Cr2ReMoO12 [Pm]
functional: DFT (PBEsol)
remark: doubtful: it includes the strain energy of another functional's geometry
formation energy: -1.61 eV per atom

Na₂PtH₆ [Fm3̄m, #225]
functional: TPSS
remark: doubtful: it includes the strain energy of another functional's geometry
formation energy: -0.31 eV per atom